Computed values

DFT-r2SCAN predicts that Ti3Ta2NbGeSi2 (Amm2) has a formation energy of -0.64 eV per atom. r2SCAN+SOC gives the La-Zr-Zn compound La2Zr3Zn2 (No. 160) (remark: doubtful: it includes the strain energy of another functional's geometry) a formation energy of -0.10 eV per atom. PBEsol+DMFT gives Pt substituting for Ni (next to 4 Ni and 8 Zn) in FeNi4Zn3 (P4/mmm) (25% Pt) a largest lasting moment of a d shell in the paramagnet of 2.430 μB and a largest instantaneous moment of a d shell of 2.676 μB. MACE-MPA-0 (machine-learned potential) gives a V_Cu⁰ center in Sc-Cu-In compound ScCuIn (No. 194) (36-atom cell, chemical potentials of the pure elements) a formation energy of 0.91 eV. DFT-PBEsol gives vanadium at the Ti position in titanium cobalt silicide (TiCoSi) (No. 189) (substitution level 1/9) a substitution energy of 0.81 eV. DFT-HSE06 gives a S_O center in MgAl2O4 spinel (substitution level 1/32) a theoretical widest gap near the Fermi level of 5.938 eV and a theoretical gap between filled and empty levels of 5.938 eV. mBEEF gives Cr5Te4Se4 (No. 12) a density of states within about 0.4 eV of the Fermi level of 0.291 states/eV per atom, a spin polarisation near the Fermi level of 59.84 % and a largest spin moment on one atom of 3.198 μB. DFT (LDA) gives W2S3Te (No. 12) a theoretical band gap of 0.60 eV. mBEEF gives a Sn_Bi center in K4Na2AsBi (No. 187) (substitution level 1/4) (remark: doubtful: it includes the strain energy of another functional's geometry) a substitution energy of 1.42 eV. HISS gives an As_Te center (site 3 of 3) in a sheet of Sb4STe5 (substitution level 1/10) (remark: doubtful) a net spin moment of the cell of 0.500 μB and a largest spin moment on one atom of 0.139 μB. DFT (LDA) predicts that MAX-phase Nb2GaC has a density of states within about 0.4 eV of the Fermi level of 0.414 states/eV per atom. DFT-PBEsol gives the (110) facet of Mg-Ir-Rh-Al compound MgIrRhAl (No. 216) (slab thickness = 10.7 Å) a work function of 4.56 eV. DFT-HSE06 predicts that a neutral Al vacancy (site 2 of 4) in Al7P6As (Imm2) (28-atom cell) (remark: doubtful: the moment doesn't fit the electron count, so bands are partly filled on this k-mesh) has a theoretical widest gap near the Fermi level of 1.002 eV, a theoretical gap between filled and empty levels of 0.000 eV, a net spin moment of the cell of 1.499 μB and a largest spin moment on one atom of 0.228 μB. DFT-r2SCAN predicts that the Mg-Ga-Al compound Mg2Ga2Al3 (No. 12) has a volume of 18.2 Å³ per atom. DFT-HSE06 predicts that a V_In⁰ center in Zr-Au-In-Sn compound ZrAuInSn (No. 47) (32-atom supercell) has a density of states within about 0.4 eV of the Fermi level of 0.336 states/eV per atom. r2SCAN+D3(BJ) predicts that CuZn2P2O8 (No. 2) has a volume of 10.9 Å³ per atom.